{"formula": "BN (boron nitride)", "sg": "P6̄m2", "xc": "DFT (LDA)", "remark": "doubtful: it includes the strain energy of another functional's geometry", "total energy with respect to the P63/mmc structure [meV per atom]": -2.14}